crystal	symmetry	case	functional	result
In$_3$PAs$_2$	Imm2	-	LAK	conduction-band effective mass 0.06 m_e
Sr2Mg6Sn3	P31m	neutral Sn-on-Sr antisite, 33-atom cell, from the pure elements	DFT-PBEsol	formation energy E$_f$ 2.31 eV
Ti2MoAl3	Cmmm	(100) surface, 6.1 Å film	HSE12	E$_{vac}$ − E$_F$ 4.31 eV
Rb2LiTiCl6	P-3m1	neutral Rb interstitial, 30-atom cell, from the pure elements	DFT-r2SCAN	formation energy E$_f$ -0.30 eV